Calculated properties

At the PBEsol level, a V(Al)^{×} center (site 4 of 4) in FeAl5 (space group P2_1/m) (36 atoms/cell) shows a density of states within about 0.4 eV of the Fermi energy of 0.427 states/eV per atom.
According to HSE06, the (10-10) surface of Ti2GaN (space group P63/mmc) (10.3 Å film) has a density of states within about 0.2 eV of the Fermi energy of 0.562 states/eV per atom.
According to HSEsol, a Mg2HgZnTe4(11-20) slab (space group P3m1) (film thickness 9.0 Å) has an electron affinity χ of 3.6 eV.
According to PBEsol, an AgInZrTe3(010) slab (space group P2_1/m) (film thickness 4.1 Å) has an electron affinity χ of 4.4 eV.
According to r2SCAN+rVV10, a Sc6IrCo5(010) slab (space group Cmmm) (film thickness 6.6 Å) (remark: doubtful) has a total magnetic moment per atom of 0.2 μB/atom.
According to LDA, a two-dimensional (2D) nanosheet of Sc2S2BrI (space group Pmm2) (1L) has a calculated electronic band gap of 1.8 eV.
At the HSE06 level, the (100) surface of HfAg3 (space group P4/nmm) (4.8 Å film) (remark: doubtful: it includes the strain energy of another functional's geometry) shows a surface energy per unit area of 1.3 J/m².
At the PET-OMat-S (machine-learned potential) level, a Ga(Ge) center in Sr2Pt3Al4Ge (space group P-4m2) (site fraction 1/4) shows a ΔE_sub of -0.1 eV.
At the r2SCAN level, a Ge(Cu) center in copper (space group Fm-3m) (site fraction 1/27) (remark: doubtful) shows a ΔE_sub of 0.1 eV.
At the r2SCAN+rVV10 level, a Ni(Pt)^{×} center in Fe2CoPt2Ni3 (space group P4mm) (32-atom host supercell, chemical potentials taken from the elemental phases) (remark: doubtful: it includes the strain energy of another functional's geometry) shows an energy of formation of 0.2 eV.
According to BLYP, a V(Zn)^{×} center (site 2 of 4) in Mg3IrZn8 (space group Cm) (36-atom host supercell, chemical potentials taken from the elemental phases) (remark: doubtful: it includes the strain energy of another functional's geometry) has an energy of formation of 0.6 eV.
At the PBEsol level, the (110) surface of ScZrIrAg (space group F-43m) (9.3 Å film) shows a WF of 3.9 eV.
At the r2SCAN level, a CaNiSb2(100) slab (space group P4/nmm) (film thickness 10.8 Å) (remark: doubtful) shows a density of states within about 0.2 eV of the Fermi energy of 0.617 states/eV per atom.
According to TM, a V(Au)^{×} center (site 5 of 5) in PdAu12Ag3 (space group P4/mmm) (32 atoms/cell) has a density of states within about 0.4 eV of the Fermi energy of 0.312 states/eV per atom.
According to PBEsol, a ScHfRhZn(110) slab (space group P4mm) (film thickness 4.6 Å) has a surface energy per unit area of 1.6 J/m².
According to MS-PBEl, a V(Zr)^{×} center in PbRu2ZrO6 (space group R3) (40 atoms/cell) has a density of states within about 0.4 eV of the Fermi energy of 0.364 states/eV per atom, a degree of spin polarisation around EF of -48.58 %, a net spin magnetisation per cell of 11.97 μB and a maximum atom-resolved spin moment of 1.127 μB.
According to PET-MAD-S 1.6 (machine-learned potential), a V(Zr)^{×} center in Zr2AgAl2 (space group P4/mbm) (40-atom host supercell, chemical potentials taken from the elemental phases) has an energy of formation of 3.0 eV.
At the r2SCAN level, a Pd(Pt)^{×} center (site 2 of 4) in Pt9Pd2Au (space group P4/mmm) (24 atoms/cell) shows a mean outward NN displacement Δr around the defect of -0.001 angstrom and a largest atomic shift in the host crystal of 0.018 angstrom.
At the PBEsol+DMFT level, a Pd8InGa2(001) slab (space group Immm) (film thickness 12.1 Å) shows a highest long-lived on-site d-electron moment in the paramagnetic (PM) phase of 0.015 μB and a largest equal-time local magnetic moment of any d shell of 0.692 μB.
At the r2SCAN+rVV10 level, HfNiCuIn (space group P-3m1) shows a density of states within about 0.4 eV of the Fermi energy of 0.474 states/eV per atom.
According to MACE-MPA-0 (machine-learned potential), Y8CuAu5Zn2 (space group I4/mmm) has a cell volume per atom of 23 Å³/atom.
At the r2SCAN level, the (100) surface of TaNbPd (space group P4/nmm) (6.5 Å film) shows a WF of 3.9 eV.
According to PBEsol, RhAsTe (space group P21/c) has a formation energy of -0.5 eV/atom.
At the TASK level, a Cu(Pt)^{×} center in PtCu2Al (space group C2/m) (36 atoms/cell) shows a density of states within about 0.4 eV of the Fermi energy of 0.278 states/eV per atom.